Task: estimate the SevenNet-0 (machine-learned potential) result for a neutral Mg vacancy in MgSn3 (I4/mmm) (32-atom cell, Mg-rich).
Answer: formation energy E_f 0.27 eV

Task: estimate the AM05 result for the (11-20) surface of LaLuO3 (P3m1) (7.5 Å film) (remark: doubtful: it includes the strain energy of another functional's geometry).
Answer: surface formation energy 1.13 J/m^2